{"formula": "GaZnON", "sg": "Pca21", "xc": "DFT (r2SCAN)", "electrons per atom (filled shells, O 2p)": 5.2, "band centre from the valence band top (filled shells, O 2p) [eV]": -3.56, "electrons per atom (filled shells, N 2p)": 4.4, "band centre from the valence band top (filled shells, N 2p) [eV]": -2.41}
{"formula": "GaRu4Hf3", "sg": "Pmmm", "xc": "DFT (r2SCAN)", "electrons per atom (filled shells, Hf 5d)": 2.8, "band centre from the Fermi level (filled shells, Hf 5d) [eV]": -2.77, "electrons per atom (filled shells, Ru 4d)": 7.4, "band centre from the Fermi level (filled shells, Ru 4d) [eV]": -2.35, "electrons per atom (filled shells, Ga 4s)": 1.0, "band centre from the Fermi level (filled shells, Ga 4s) [eV]": -7.23}
{"formula": "C18H32MnN2O8P2", "sg": "P-1", "xc": "r2SCAN+rVV10", "electrons per atom (filled shells, C 2p)": 2.8, "band centre from the valence band top (filled shells, C 2p) [eV]": -6.11, "electrons per atom (filled shells, P 3p)": 1.3, "band centre from the valence band top (filled shells, P 3p) [eV]": -7.16, "electrons per atom (filled shells, O 2p)": 5.0, "band centre from the valence band top (filled shells, O 2p) [eV]": -5.15}
{"formula": "K2NaLuF6", "sg": "Fm-3m", "xc": "DFT (r2SCAN)", "electrons per atom (filled shells, K 3p)": 6.0, "band centre from the valence band top (filled shells, K 3p) [eV]": -11.12, "electrons per atom (filled shells, Lu 5d)": 1.1, "band centre from the valence band top (filled shells, Lu 5d) [eV]": -2.68, "electrons per atom (filled shells, Lu 4f)": 14, "band centre from the valence band top (filled shells, Lu 4f) [eV]": -0.26}
{"formula": "Co6Ca2P5", "sg": "I4/mmm", "xc": "DFT (r2SCAN)", "electrons per atom (filled shells, Co 3d)": 8.0, "band centre from the Fermi level (filled shells, Co 3d) [eV]": -2.28, "electrons per atom (filled shells, P 3p)": 3.9, "band centre from the Fermi level (filled shells, P 3p) [eV]": -5.11}
{"formula": "MgMn4S6", "sg": "P-1", "xc": "DFT (r2SCAN)", "electrons per atom (filled shells, Mn 3d)": 5.3, "band centre from the Fermi level (filled shells, Mn 3d) [eV]": -3.25, "electrons per atom (filled shells, S 3p)": 5.0, "band centre from the Fermi level (filled shells, S 3p) [eV]": -3.28}
{"formula": "AgNi2MnN", "sg": "P4/mmm", "xc": "DFT (r2SCAN)", "electrons per atom (filled shells, Mn 3d)": 5.5, "band centre from the Fermi level (filled shells, Mn 3d) [eV]": -3.26, "electrons per atom (filled shells, Ni 3d)": 8.8, "band centre from the Fermi level (filled shells, Ni 3d) [eV]": -1.65, "electrons per atom (filled shells, Ag 4d)": 9.8, "band centre from the Fermi level (filled shells, Ag 4d) [eV]": -5.19}
{"formula": "Sc2Y2Si2C", "sg": "I4/mmm", "xc": "DFT (r2SCAN)", "electrons per atom (filled shells, Y 4d)": 1.9, "electrons per atom (filled shells, Sc 3d)": 1.8, "electrons per atom (filled shells, Si 3p)": 3.4, "band centre from the Fermi level (filled shells, Si 3p) [eV]": -2.11, "electrons per atom (filled shells, C 2p)": 3.4, "band centre from the Fermi level (filled shells, C 2p) [eV]": -2.64}
{"formula": "PdPtAgAu", "sg": "R3m", "xc": "DFT (r2SCAN)", "electrons per atom (filled shells, Pd 4d)": 9.3, "band centre from the Fermi level (filled shells, Pd 4d) [eV]": -2.17, "electrons per atom (filled shells, Pt 5d)": 9.0, "band centre from the Fermi level (filled shells, Pt 5d) [eV]": -2.80, "electrons per atom (filled shells, Ag 4d)": 9.9, "band centre from the Fermi level (filled shells, Ag 4d) [eV]": -4.54}
{"formula": "AuSrBaGe2Si", "sg": "Fmmm", "xc": "DFT (r2SCAN)", "electrons per atom (filled shells, Ge 4p)": 3.4, "band centre from the Fermi level (filled shells, Ge 4p) [eV]": -2.97, "electrons per atom (filled shells, Si 3p)": 3.4, "band centre from the Fermi level (filled shells, Si 3p) [eV]": -3.00}
{"formula": "Bi2O6C4", "sg": "C2/m", "xc": "r2SCAN+rVV10", "electrons per atom (filled shells, O 2p)": 4.8, "band centre from the valence band top (filled shells, O 2p) [eV]": -4.24}
{"formula": "AgZr4Sc5", "sg": "P4/mmm", "xc": "DFT (r2SCAN)", "electrons per atom (filled shells, Sc 3d)": 1.8, "band centre from the Fermi level (filled shells, Sc 3d) [eV]": -1.07, "electrons per atom (filled shells, Zr 4d)": 3.3, "band centre from the Fermi level (filled shells, Zr 4d) [eV]": -1.08, "electrons per atom (filled shells, Ag 4d)": 9.8, "band centre from the Fermi level (filled shells, Ag 4d) [eV]": -5.18}